First-principles data

Within r2SCAN, K2 La1 O4 Tl1 [P2/m, No. 10] is found to have an average Bader volume of K of 18.9 Å³, an average Bader volume of Tl of 17.6 Å³, an average Bader volume of La of 18.6 Å³ and an average Bader volume of O of 15.8 Å³. Ag2 Ba4 N1 [I4/mmm, No. 139] was studied in r2SCAN, where its average Bader volume of Ba equals 32.8 Å³, its average Bader volume of Ag equals 52.5 Å³ and its average Bader volume of N equals 19.9 Å³. Bi2 La1 Pt1 [P4/nmm, No. 129] was studied in r2SCAN+rVV10, where its average Bader volume of La equals 22.6 Å³, its average Bader volume of Pt equals 23.0 Å³ and its average Bader volume of Bi equals 31.5 Å³. Within r2SCAN, Cr1 Er3 S6 [Pnnm, No. 58] is found to have an average Bader volume of Er of 14.4 Å³, an average Bader volume of Cr of 9.8 Å³ and an average Bader volume of S of 23.7 Å³. Within r2SCAN, Na1 Pd4 Sr1 [F-43m, No. 216] is found to have an average Bader volume of Na of 8.9 Å³, an average Bader volume of Sr of 17.8 Å³ and an average Bader volume of Pd of 21.8 Å³. Nb1 Pt2 V1 [Cmmm, No. 65] was studied in r2SCAN, where its average Bader volume of Nb equals 12.9 Å³, its average Bader volume of V equals 10.4 Å³ and its average Bader volume of Pt equals 19.1 Å³. CrNi6Cu [P4/mmm] was studied in r2SCAN, where its average Bader volume of Cr equals 9.6 Å³, its average Bader volume of Ni equals 11.1 Å³ and its average Bader volume of Cu equals 10.6 Å³. Sc6NbIn5 [Cmmm] was studied in r2SCAN, where its average Bader volume of Sc equals 13.0 Å³, its average Bader volume of Nb equals 29.0 Å³ and its average Bader volume of In equals 31.3 Å³. Ac1 Cs1 Li2 Sb2 [P-3m1, No. 164] was studied in r2SCAN+rVV10, where its average Bader volume of Cs equals 44.0 Å³, its average Bader volume of Li equals 4.4 Å³, its average Bader volume of Ac equals 28.6 Å³ and its average Bader volume of Sb equals 59.3 Å³. Within r2SCAN, As1 Nb1 O4 [Pnna, No. 52] is found to have an average Bader volume of Nb of 9.1 Å³, an average Bader volume of As of 16.0 Å³ and an average Bader volume of O of 13.9 Å³. Within r2SCAN, Ga4 Mg2 Zn3 [Fmmm, No. 69] is found to have an average Bader volume of Mg of 6.7 Å³, an average Bader volume of Zn of 18.0 Å³ and an average Bader volume of Ga of 21.6 Å³. Within r2SCAN, Ag3 Mg4 Pt2 [C2/m, No. 12] is found to have an average Bader volume of Mg of 5.7 Å³, an average Bader volume of Pt of 30.4 Å³ and an average Bader volume of Ag of 22.5 Å³.